DFT results

Compound, Space group, System, Method, Result
WRuCu, I4mm, -, r2SCAN+rVV10, DOS within ~0.2 eV of EF 0.866 states/eV per atom; ⟨vF⟩ 2.282 10⁵ m/s
Ag2CuAu3, P3m1, -, r2SCAN meta-GGA, DOS within ~0.2 eV of EF 0.284 states/eV per atom
CaRhCoP2, I-4m2, +1.5% isotropic strain within the (100) plane, N12, DOS within ~0.2 eV of EF 0.637 states/eV per atom; spin polarization around the Fermi energy 16.18 %; maximum site-projected spin moment 0.504 μB
NbMo2Se4Te2, P3m1, -, rev-vdW-DF2, DOS within ~0.2 eV of EF 0.464 states/eV per atom
HfAu4Cd, C2/m, keeping the HfAu4Zn lattice, vdW-DF-cx, DOS within ~0.2 eV of EF 0.300 states/eV per atom
CH4Sb2Te, P21212, under 0.5 GPa, HSE06+D3, "calculated direct gap Eg,dir 1.124 eV"
Zr2CrIr2CuGa2, P-4m2, -, MACE-MPA-0 (machine-learned potential), bulk modulus K 173 GPa
Hf3SnS5Te3, P3m1, -, rev-vdW-DF2, ρ 6.538 g/cm³; mean nearest-neighbour distance 2.650 Å; lattice constant a 3.747 Å; lattice parameter c 25.01 Å; mean distance between the tin site and the 3 closest atoms 2.620 Å